Calculated properties

Formula	Symmetry	Case	Theory	Remark	Result	experimental value
GaInO3 II	-	-4.5% biaxial strain in the (11-20) plane, other dimensions held	DFT-LDA	-	calculated bandgap 2.41 eV	unstrained GaInO3 (β-Ga2O3 type, C2/m): band gap 3.3 eV (approximate)
bismuth antimonide Bi3Sb	Cm, no. 8	+1.5% uniaxial strain along [100]	optB88-vdW	doubtful	electronic density of states near the Fermi level (within about 0.2 eV) 0.093 states/eV per atom	-
AuAgSn3	C2	-	revPBE	doubtful: it includes the strain energy of another functional's geometry	heat of formation -0.01 eV atom⁻¹	-
TaW2ReSe8	P-6m2	-	PBE+D3(BJ)	-	heat of formation -0.50 eV atom⁻¹	-